First-principles data

Task: estimate the r²SCAN result for SrPdF6 in R-3.
Answer: density ρ 5.05 g cm⁻³, energy above the convex hull of competing phases -137 meV per atom and cohesive energy E_c 3.97 eV/atom

Q: What does r²SCAN give for RbFeTe2 in I-4m2?
A: The density ρ is 4.86 g cm⁻³, the energy above the convex hull of competing phases is 83 meV per atom and the cohesive energy E_c is 3.06 eV/atom.

Q: What does r²SCAN give for Rb6Sr6Lu6Ag2SnTe7O42 in R-3?
A: The density ρ is 6.93 g cm⁻³, the energy above the convex hull of competing phases is 9 meV per atom and the cohesive energy E_c is 4.92 eV/atom.

Task: estimate the r²SCAN result for Ga2SiN3 in P31m.
Answer: density ρ 5.21 g cm⁻³, energy above the convex hull of competing phases 152 meV per atom and cohesive energy E_c 4.83 eV/atom

Task: estimate the r²SCAN result for Sr2VO4F in P-1.
Answer: density ρ 4.18 g cm⁻³, energy above the convex hull of competing phases 40 meV per atom and cohesive energy E_c 5.88 eV/atom

Q: What does r²SCAN give for TaV4CoGa4 in P4/m?
A: The density ρ is 8.47 g cm⁻³, the energy above the convex hull of competing phases is 96 meV per atom, the cohesive energy E_c is 4.49 eV/atom and the electronic DOS g(E_F) is 0.41 per eV per atom.

Task: estimate the r²SCAN result for Mg2MnNi4Sn in I4/mmm.
Answer: density ρ 6.94 g cm⁻³, cohesive energy E_c 3.74 eV/atom and electronic DOS g(E_F) 0.51 per eV per atom

Task: estimate the r²SCAN+rVV10 result for Bi2IrTe5 in R-3m.
Answer: density ρ 8.61 g cm⁻³, energy above the convex hull of competing phases 70 meV per atom, cohesive energy E_c 3.38 eV/atom and electronic DOS g(E_F) 0.23 per eV per atom

Q: What does r²SCAN give for Sr2GeO3 in P21/c?
A: The density ρ is 4.98 g cm⁻³, the energy above the convex hull of competing phases is 11 meV per atom and the cohesive energy E_c is 5.25 eV/atom.

Q: What does r²SCAN+rVV10 give for NaCdAs in Pnma?
A: The density ρ is 5.23 g cm⁻³ and the cohesive energy E_c is 2.34 eV/atom.

Task: estimate the r²SCAN+U result for CuZnV2O6 in C2.
Answer: density ρ 4.99 g cm⁻³

Task: estimate the r²SCAN+rVV10 result for Al2TiTe5 in P3m1.
Answer: density ρ 5.28 g cm⁻³, energy above the convex hull of competing phases 54 meV per atom, cohesive energy E_c 3.70 eV/atom and electronic DOS g(E_F) 0.11 per eV per atom

Task: estimate the r²SCAN result for ZnMoN2 in R3m.
Answer: density ρ 7.48 g cm⁻³, energy above the convex hull of competing phases 10 meV per atom and cohesive energy E_c 4.60 eV/atom

Task: estimate the r²SCAN result for indium antimonate in P2/c (non-spin-polarized).
Answer: density ρ 6.89 g cm⁻³ and cohesive energy E_c 4.43 eV/atom
When InSbO4 (monoclinic) is measured, the density is 6.89 g/cm³.

Q: What does r²SCAN+rVV10 give for CrHfTiO7 in R-3m?
A: The density ρ is 4.59 g cm⁻³, the energy above the convex hull of competing phases is 99 meV per atom and the cohesive energy E_c is 6.28 eV/atom.

Q: What does GGA-PBEsol give for Mo2MnGa in Fm-3m?
A: The density ρ is 9.45 g cm⁻³, the energy above the convex hull of competing phases is 319 meV per atom and the electronic DOS g(E_F) is 1.14 per eV per atom.

Q: What does r²SCAN give for SrW5Ge3 in P21/m?
A: The density ρ is 11.87 g cm⁻³, the energy above the convex hull of competing phases is 89 meV per atom, the cohesive energy E_c is 6.02 eV/atom and the electronic DOS g(E_F) is 0.41 per eV per atom.

Task: estimate the r²SCAN result for YGeO3 in Cc.
Answer: density ρ 4.92 g cm⁻³, energy above the convex hull of competing phases 136 meV per atom and cohesive energy E_c 6.01 eV/atom

Q: What does r²SCAN+rVV10 give for Sn5Te4 in I4/m?
A: The density ρ is 6.44 g cm⁻³, the energy above the convex hull of competing phases is 181 meV per atom, the cohesive energy E_c is 3.11 eV/atom and the electronic DOS g(E_F) is 0.34 per eV per atom.

Q: What does r²SCAN give for Sc2Ta2N in C2/m?
A: The density ρ is 9.27 g cm⁻³, the energy above the convex hull of competing phases is 45 meV per atom, the cohesive energy E_c is 6.59 eV/atom and the electronic DOS g(E_F) is 0.77 per eV per atom.

Q: What does r²SCAN+rVV10 give for GeV3OS4 in Pm?
A: The density ρ is 4.11 g cm⁻³, the energy above the convex hull of competing phases is 119 meV per atom, the cohesive energy E_c is 5.02 eV/atom and the electronic DOS g(E_F) is 0.12 per eV per atom.

Task: estimate the r²SCAN result for CrSi in Cmcm.
Answer: density ρ 5.08 g cm⁻³, cohesive energy E_c 4.18 eV/atom and electronic DOS g(E_F) 0.376 per eV per atom
Experiment gives CrSi (B20, P213) a density of 5.38 g/cm³.

Task: estimate the r²SCAN result for ZnRh2O5 in Imm2.
Answer: density ρ 6.91 g cm⁻³, energy above the convex hull of competing phases 111 meV per atom, cohesive energy E_c 4.34 eV/atom and electronic DOS g(E_F) 0.29 per eV per atom

Q: What does r²SCAN give for GaNb3N6 in Cmc21?
A: The density ρ is 6.69 g cm⁻³, the energy above the convex hull of competing phases is 131 meV per atom and the cohesive energy E_c is 5.95 eV/atom.